DFT results

L10 FeNi [P4/mmm], +2% biaxial strain in the (001) plane; EAM (force field); lowest ω_opt(Γ) (< 0 if imaginary) 398.1 1/cm
Al4PAs3 [R3m], on the lattice of Ga4PAs3; GFN1-xTB (tight binding); lowest ω_opt(Γ) (< 0 if imaginary) 49.70 1/cm
tetragonal WSi2 [I4/mmm, no. 139]; DFT-PBE; lowest ω_opt(Γ) (< 0 if imaginary) 252.2 1/cm
CuAu-ordered Ga2SbAs [P-4m2, no. 115], (110) in-plane biaxial strain of +0.8%; MACE-MPA-0 (machine-learned potential); lowest ω_opt(Γ) (< 0 if imaginary) 64.50 1/cm
InC [P6_3/mmc, no. 194]; optB86b-vdW; lowest ω_opt(Γ) (< 0 if imaginary) 63.31 1/cm
Sn3SeTe2 [P-3m1]; PET-OMAD-S (machine-learned potential); lowest ω_opt(Γ) (< 0 if imaginary) 28.84 1/cm
LaRh3Si2 [P6/mmm]; DFT-PBEsol; lowest ω_opt(Γ) (< 0 if imaginary) 61.26 1/cm
Ni4In [P-6m2, no. 187]; PET-OMat-S (machine-learned potential); lowest ω_opt(Γ) (< 0 if imaginary) 42.11 1/cm
SnZnO2 [Cm, no. 8]; SevenNet-0+D3(BJ) (machine-learned potential); lowest ω_opt(Γ) (< 0 if imaginary) 55.54 1/cm
Cu2SeTe [P-6m2, no. 187], +1.6% [0001] uniaxial strain; PET-OMAD-S (machine-learned potential); lowest ω_opt(Γ) (< 0 if imaginary) 95.07 1/cm
ZnSiN2 [R3m, no. 160], ε_biax = +2.4% in the (0001) plane, all other strains zero; DFT-PBEsol; lowest ω_opt(Γ) (< 0 if imaginary) 167.2 1/cm
LiPdGa2 [Fm-3m, no. 225]; DFT-PBEsol; lowest ω_opt(Γ) (< 0 if imaginary) 147.7 1/cm
LiBaBi [P-62m, no. 189], +2% uniaxial deformation along [0001], cell otherwise fixed; SevenNet-0 (machine-learned potential); lowest ω_opt(Γ) (< 0 if imaginary) 27.63 1/cm
PbSiCSn [P3m1, no. 156]; PET-MAD-S 1.6 (machine-learned potential); lowest ω_opt(Γ) (< 0 if imaginary) 19.50 1/cm
CdHg3Te4 [P-4m2], +4.5% shear strain between [100] and [001]; r2SCAN+D4; lowest ω_opt(Γ) (< 0 if imaginary) 14.59 1/cm
Mg2SnSiO6 [R3, no. 146]; DFT-PBE; lowest ω_opt(Γ) (< 0 if imaginary) 188.7 1/cm